{"formula": "Y3ScO", "sg": "Pm-3m", "xc": "GGA-PBEsol", "density of states within about 0.2 eV of the Fermi level [states/eV per atom]": 1.157, "shear modulus (Hill average) [GPa]": 30.68, "Young's modulus (Hill average) [GPa]": 80.58, "elastic constant C11 [GPa]": 90.32, "elastic constant C12 [GPa]": 62.80, "elastic constant C44 [GPa]": 52.03}